| formula | symmetry | system | method | remark | result |
|---|---|---|---|---|---|
| Al_2 cluster on the clean GaN(10-10) surface | - | lowest form found, unreacted with the surface | HSE06+D3(BJ)//r2SCAN+rVV10 | the same calculation in r2SCAN+rVV10 missed its lab check; the intact adatom is only metastable | energy per atom to break the cluster up completely into isolated adatoms on the surface 0.33 eV; single-atom removal energy, referenced to an isolated adatom on the surface 0.66 eV |
| (CH<sub>3</sub>)<sub>3</sub>CNH<sub>2</sub>* dissociation to CH<sub>3</sub>C(CH<sub>2</sub>)(CH<sub>3</sub>)NH<sub>2</sub>* + H* on CH<sub>2</sub>CHCH<sub>2</sub>/Ru(0001) with 2.9 CH<sub>2</sub>CHCH<sub>2</sub> species/nm² | - | 1.02 nm² cell | optB88-vdW//rev-vdW-DF2 | the same calculation in rev-vdW-DF2 missed its lab check on clean surfaces' barriers | transition-state energy relative to the adsorbed reactant 0.85 eV; E<sub>TS</sub>(covered) − E<sub>TS</sub>(clean), both relative to the gas phase 0.59 eV |
| amorphous In-Zn oxide (In:Zn = 2:1) | - | O atom (of a hydroxyl; neighbours In at 2.25 Å (which has 6 O), In at 2.26 Å (5 O), In at 2.39 Å (6 O); H at 0.988 Å; 0.99 Å from the defect) at interstitial H (charge -1; as a hydroxyl; nearest metals In at 2.6 Å, In at 2.8 Å, In at 2.8 Å, In at 2.8 Å and In at 3.2 Å) | LAK ΔSCF on r2SCAN geometries | a learned potential made the glass; it may ionize in a larger cell; metals trap two of the electrons, and in HSE06 such forms are almost never as stable as charge +1; includes a lasting rearrangement of the glass; without the cell's charged background, about 0.2 eV higher per unit of positive charge | O 1s chemical shift in binding energy, referenced to the average of all O sites in the defect-free film 1.09 eV |
| NiSi<sub>2</sub> | Fm-3m | vacancy-mediated migration of Al, on Si's site, paired with a vacancy of Si, rich limits set by the pure elements or spontaneous vacancies, ignoring other compounds | r²SCAN | this method missed its lab check; an upper bound; diffusion in real samples may be far faster | E<sub>a</sub> for diffusion, equilibrium c<sub>v</sub>, Ni-rich 1.48 eV; E<sub>a</sub> for diffusion, equilibrium c<sub>v</sub>, Si-rich 1.65 eV |
| α-cristobalite SiO2(101) with 4.9 single silanols per nm² | - | band of the Si-O stretch of OH bonded to Si (mixed with the bend of OH bonded to Si; the lower in wavenumber of 2 such; one mode per cell) at the reacting site before the step O-HfCl2(OH)* + H2O → O-HfCl(OH)2* + HCl (earlier: HfCl4 binds at O-H and loses Cl as HCl, then H2O replaces the grafted group's Cl with OH, releasing HCl), 1.6 nm² cell | r2SCAN+rVV10 | - | average bond length for the stretching mode 1.614 Å; longitudinal Cartesian force constant between the bonded atoms 28.0 eV/Å²; fraction of the band's vibrational character from the assigned motion 38 % |
| loss of one H atom from adsorbed SiH<sub>2</sub>(CH<sub>3</sub>)<sub>2</sub> to the Pt(111) surface, leaving SiH(CH<sub>3</sub>)<sub>2</sub>* and H* | - | - | optB88-vdW//rev-vdW-DF2 | the same calculation in rev-vdW-DF2 missed its lab check; it probably has a faster way to split; no saddle was found on the path; a reactant or product has no intact minimum | E<sub>a</sub>,app along the proposed path (gas-phase reactant as reference) -0.48 eV |
| Si(100)-2×1 with the dangling bond of every dimer atom saturated by one F | - | etch step (*Si)2(*SiF)SiF + Cl2(g) → (*Si)2SiClF + *SiClF (Cl2 breaking the Si-Si dimer bond), 1.18 nm² cell | HSE06-D3(BJ)//r2SCAN+rVV10 | r2SCAN+rVV10 missed its lab check on barriers; a lower path may exist; for an etchant aimed at that atom, though a free one may go elsewhere; the molecule's second half may instead land elsewhere or escape | reverse activation barrier 3.94 eV |
| ScCp3 adsorbed on Al/Sc-terminated Al3Sc(111) precovered with 6.9 CH3 per nm² | - | 2.03 nm² cell | RPBE//rev-vdW-DF2 | the same calculation in rev-vdW-DF2 missed its lab check on clean surfaces | adsorption energy (negative values indicate binding) 0.36 eV |
| the reaction Si3H8* → SiH3SiH2SiH2* + H* on Si-terminated tetragonal MoSi2(112) precovered with 9.7 CO per nm² | - | 1.24 nm² cell | optB88-vdW//rev-vdW-DF2 | the same calculation in rev-vdW-DF2 missed its lab check on clean surfaces' barriers; the layer has a lower arrangement that the search missed; the surface itself rearranges; counts from the reactant's rearranged layer; the top may be too high, as its layer is in a higher form than the reactant's; may include a further rebuilding of the surface; any barrier to entering the layer is left out; the top lies below the separated reactants or products | transition-state energy referenced to the vapor-phase reactant 0.12 eV |
| gas-phase dissociation La(NH2)(NMe2)2⁺ → La(NH2)(NMe2) + NMe2⁺ (rearranged) | - | - | ωB97M-V//ωB97X-D3(BJ) | not checked against measurements | ΔE<sub>diss</sub>(0 K) 2.63 eV |
| Sr adatom on a free-standing 1T-HfSe<sub>2</sub> monolayer with a nearest-neighbour Se divacancy across the layer, one vacancy in the top and one in the bottom face | - | - | rev-vdW-DF2 on r2SCAN+rVV10 geometries | not checked against measurements; the empty opening is metastable | ΔE‡ for passage through the sheet, relative to the landing site 1.43 eV; barrier to cross the sheet from its most stable binding site 1.40 eV |
| AlN(10-10) terminated by one NH<sub>2</sub> per top Al and one H per top N, after NH<sub>2</sub>→Br substitution of 6.5 per nm² | - | reaction NH2(surface) + HBr(g) → Br(surface) + NH3(g), 0.93 nm² cell | rev-vdW-DF2//r2SCAN+rVV10 | not checked against measurements | mean reaction energy between zero coverage and this coverage -0.57 eV; coverage-averaged reaction energy, 4.3 nm⁻² → this coverage -0.10 eV |
| aqueous cleavage of the Si-N bond of the silicon oxynitride cluster model Si(OSiH<sub>3</sub>)<sub>2</sub>(NH<sub>2</sub>)-NHSiH<sub>3</sub> by F⁻ with NH<sub>4</sub>⁺ | - | 3 further explicit waters, etchant at 1 mol/L, its parts already together, associative path | ωB97M-V/SMD//B3LYP-D4 | this method missed its lab check | ΔE<sub>elec</sub> of the reactant complex vs. separated reactants -39.2 kJ/mol; TS1 electronic energy relative to the free reactants (Si-F bond forms) -36.3 kJ/mol; E<sub>el</sub>(INT1, adduct) − E<sub>el</sub>(separated reactants) -59.2 kJ/mol; electronic energy of the second transition state (hydrogen transfer) with respect to the isolated reactants -36.2 kJ/mol; electronic energy of the second reaction intermediate (adduct) measured from the reactants at infinite separation -69.6 kJ/mol; electronic energy change from the separated reactants to the third transition state, in which a new Si–O bond is formed -36.5 kJ/mol |
| 3C-SiC | F-43m | Cr on Si's site, 3C polytype, charge +1, spin 1/2, about D2d symmetry, nucleus: Si with 4 C at 1.88 to 1.89 Å, 4.36 Å from the atom with the most spin, mean of 4 alike | DD-PBE0 on HSE06 geometries | the isotropic part lacks core polarization | Fermi-contact hyperfine coupling a for silicon-29 -0.87 MHz; anisotropic HF interaction constant b for ²⁹Si (defined by A∥ = a + 2b) -0.24 MHz |
| surface step Ir(COD)* → Ir(cyclo[CCH<sub>2</sub>CH<sub>2</sub>CHCHCH<sub>2</sub>CH<sub>2</sub>CH])* + H* on Ir(100) | - | cod: 1,5-cyclooctadiene | RPBE//rev-vdW-DF2 | - | transition-state energy relative to the adsorbed reactant 0.92 eV |
| 2H-MoS2 (P63/mmc) with V on 3.12% of the Mo sites (5.8×10²⁰ cm⁻³) | - | bulk layered crystal, periodic array of neutral dopants, at the undoped r2SCAN+rVV10 lattice, no spin-orbit coupling | r2SCAN on r2SCAN+rVV10 geometries | not checked against measurements | rigid-band E<sub>V</sub> − E<sub>F</sub> of the undoped host at the same hole density 0.321 eV; N(E<sub>F</sub>) of the undoped host with rigid bands at the same hole concentration 2.9e+21 per eV per cm³ |
| Nb<sub>2</sub>N | P-31m | bound Cl–vacancy pair, with the vacancy on the Nb site,, Cl next to 5 Nb and 4 N | r²SCAN | - | Cl Bader charge -0.77 e; QTAIM atomic basin volume of Cl 16.8 Å^3 |
| pseudomorphic Si0.5Ge0.5 on Si(001) | - | Si atom (bonded to 2 Si at 2.37 to 2.50 Å and 1 Ge at 2.42 Å; 2.0 Å from the defect's centre; 2.1 Å into the Si0.5Ge0.5 from the interface) at a Ge vacancy (charge -1; spin moment 1 μB; 3.5 Å into the Si0.5Ge0.5 from the interface) in a stack | PBEsol ΔSCF on HSE06 geometries | atoms' shifts narrowly missed their lab check; one small model of the interface; includes a move of the unpaired electrons, which photoemission may not show; the frozen core made Si's shifts 12% too large in test molecules | final-state relaxation contribution to the Si 2p BE shift vs. the same atom with no defect -0.36 eV |
| gaseous MnCp(CO)2(PF3) | - | name: dicarbonyl(cyclopentadienyl)(trifluorophosphine)manganese | binary-encounter-Bethe (BEB) theory on G0W0 levels//ωB97X-D3(BJ) | not checked against measurements | total EI cross section (10 eV) 0.468 Å²; total EI cross section (12 eV) 1.34 Å²; total EI cross section (15 eV) 2.97 Å²; total EI cross section (20 eV) 7.60 Å²; total EI cross section (30 eV) 15.9 Å²; total EI cross section (50 eV) 23.8 Å² |
| sinoite (Si<sub>2</sub>N<sub>2</sub>O) | - | Al atom occupying a Si lattice site neighboring antisite O on the N sublattice, charge -1, spin 1/2, about C1 symmetry, nucleus: O with 2 Si at 1.62 to 1.63 Å, 1.62 Å from the atom with the most spin | HSE | this charge is never the stable one | isotropic hyperfine parameter a for ¹⁷O -39.4 MHz; uniaxial hyperfine constant b of the oxygen-17 nucleus (A∥ = a + 2b) -14.2 MHz; e²qQ/h for ¹⁷O -4.54 MHz; EFG asymmetry parameter η 0.55; N↑ − N↓ in the atom's Voronoi cell 0.087 electrons; s-orbital spin population in the atom's PAW sphere 0.005 electrons |
| hydroxylated anatase TiO<sub>2</sub> (001) facet with 4.7 singly coordinated OH groups per nm² | - | surface Ti atom (bonded to 6 O; 1.6 Å below the adsorbate-free surface's top heavy atom) beside intact adsorbed HfCl4, coverage 0.78 per nm² | PBEsol ΔSCF on r2SCAN+rVV10 geometries | its lab check passed, but had no case like this; the real surface's full reconstruction is left out; its calibration, in a metal, may not carry over; less sure, as electrons probably drifted into a level that the hole pulls down; less sure for a transition metal in a compound | Ti 2p3/2 BE (vs. E<sub>vac</sub> of the adsorbate-free surface, one-point calibration to experiment) 463.19 eV |
| amorphous ternary oxide containing indium and zinc in a mole ratio of 5 to 1 | - | O atom (bonded to 3 In and 1 Zn at 1.95 to 2.47 Å), defect-free, quenched sample 5 | HSE06 on r2SCAN geometries | such values missed their lab check; a learned potential made the glass; the sign means little, as η is near 1 | nuclear quadrupole coupling constant C_Q of ¹⁷O 2.17 MHz |
| a single Ag adatom at an A step (with a square microfacet) of Os(0001) | - | - | r2SCAN+rVV10 | this method missed its lab check on metal adatoms | adatom binding energy at the foot of the step, relative to the free atom (negative if bound) -3.761 eV |
| the reaction Rh(acac)(CO)2* + H* → Rh(CO)2* + Hacac* on Rh(100) | - | Hacac: acetylacetone (enol), acac: acetylacetonate | harmonic transition-state theory on r2SCAN+rVV10//rev-vdW-DF2 | the same calculation in rev-vdW-DF2 missed its lab check on barriers; DFT didn't follow the whole path | log10 of the forward rate constant in site⁻¹ s⁻¹ at 200 °C and unit coverages -3.4; log10 of the forward rate constant in site⁻¹ s⁻¹ at 300 °C and unit coverages -0.4; log10 of the forward rate constant in site⁻¹ s⁻¹ at 400 °C and unit coverages 1.8; log10 of the reverse rate constant in s⁻¹ at 300 °C, per site at unit coverages 2.7 |